Simulation summary

According to DFT-PBEsol, FeCu2Al4 (R-3m, #166) (R-3m configuration, 100% heteroatomic pairs) (remark: doubtful: the average over energy may be far from the value at the Fermi level itself, and can even change the other way) has a mean density of states in a window of roughly ±0.4 eV centred on E_F of 0.390 states/eV per atom.